First-principles data

Within r2SCAN, trigonal WSiC2 (P3m1, trigonal) (under biaxial strain of -2.4% in the (0001) plane) is found to have a DOS(EF) of 0.290 states/eV per atom and a mean magnitude of the group velocity on the Fermi surface of 4.549 10⁵ m/s.